DFT results

With HSE06, we obtain for a Si dangling bond (backed by two Si and one O) with Al in place of the Si near the interface of HfO2/SiO2 on Si(001) (0.5 Å inside the Si from interface 4, where its bottom (001) surface meets SiO2) (remark: one site in one model; shallow levels aren't counted) a stable charge across the gap of Si of 0.00 e.

Calculations on a Si dangling bond (backed by two O and one Si) with added OH near the interface of SiO2 on Si(111) (1.4 Å into the amorphous SiO2 from interface 1) with HISS (remark: one site in one model; shallow levels aren't counted; a lower structure may be missing) yield a stable charge across the gap of Si of 0.00 e.

With r2SCAN, we obtain for a Si dangling bond (backed by two N and one O) with P in place of the Si near the interface of Si2N2O on Si(001) (3.5 Å into the amorphous Si2N2O from interface 1) (remark: one site in one model; shallow levels aren't counted) a stable charge across the gap of Si of 0.00 e.

With r2SCAN, we obtain for an interstitial H atom near the interface of an Al2O3 layer on Si(001) (0.0 Å into the amorphous Al2O3 from interface 2, the lower (001) face of Si against Al2O3, bonded to 1 Si at charge +1, bonded to 1 Si at charge -1) (remark: one site in one model; shallow levels aren't counted) a stable charge across the gap of Si of -1 e.

Calculations on an O vacancy with added F near the interface of Hf0.5Zr0.5O2/SiO2 on Si(001) (0.1 Å into the amorphous Hf0.5Zr0.5O2 from interface 2, the first interface of SiO2 with Hf0.5Zr0.5O2) with HISS (remark: one site in one model; shallow levels aren't counted) yield a stable charge across the gap of Si of 1 e.